Simulation summary

am-SiO₂ with a surface concentration of 4.1 Si-CH₃ moieties per nm², surface Si atom (bonded to 2 O and C, and to O of the adsorbate; 1.9 Å below the adsorbate-free surface's top heavy atom) beside reacted OH (bonded to the surface, from which CH3 came loose), coverage = 0.69/nm2
functional: r²SCAN ΔSCF on r²SCAN+rVV10 geometries
remark: its lab check passed, but had no case like this; one small patch, and a learned potential made the glass; other products may be lower
Si 2p3/2 core ionization energy (relative to the vacuum level of the surface with no adsorbate, calibrated using one experimental peak): 107.46 eV
silicon 2p3/2 core-electron binding energy shift (ΔCEBE) from the same level in the substrate: -0.63 eV
Si 2p3/2 BE shift from the substrate line (initial-state part only): -0.67 eV
screening component of the substrate-referenced silicon 2p3/2 binding-energy shift: 0.04 eV

(2×1)-reconstructed Si(100) surface with one Si–OH and one Si–H per dimer, all Si–OH on the same side of the row, surface Si atom (bonded to H and 2 Si, and to F of the adsorbate; 1.5 Å below the adsorbate-free surface's top heavy atom) beside reacted F2 (split into 2 × F (on Si)), coverage = 0.85/nm2
functional: HSE06 ΔSCF on r²SCAN+rVV10 geometries
remark: other products may be lower
Si 2p3/2 core ionization energy (relative to the vacuum level of the surface with no adsorbate, calibrated using one experimental peak): 105.00 eV
silicon 2p3/2 core-electron binding energy shift (ΔCEBE) from the same level in the substrate: 1.32 eV

bare (010) surface of NiSi (space group Pnma, b < a and b < c), surface Si atom (bonded to 4 Ni and Si, and to C of the adsorbate; 0.2 Å above the adsorbate-free surface's top heavy atom) beside reacted Pt(MeCp)Me3 (split into C8H13Pt (on Si) and CH3 (on Si)), coverage = 0.89/nm2
functional: RPBE ΔSCF on r²SCAN+rVV10 geometries
remark: its lab check passed, but had no case like this; the thin slab distorts; the surface is metastable, as it has a lower form; other products may be lower
Fermi-referenced Si 2p3/2 XPS binding energy calibrated to a single measured peak: 99.34 eV
silicon 2p3/2 core-electron binding energy shift (ΔCEBE) from the same level in the substrate: -0.34 eV

Mo(110) (clean surface), Si atom (in SiH; bonded to H, and to 4 Mo of the surface) of reacted SiH2 (split into SiH (on Mo) and H (on Mo)), coverage = 0.89/nm2
functional: r²SCAN ΔSCF on r²SCAN+rVV10 geometries
remark: its lab check passed, but had no case like this; other products may be lower
Fermi-referenced Si 2p3/2 XPS binding energy calibrated to a single measured peak: 98.63 eV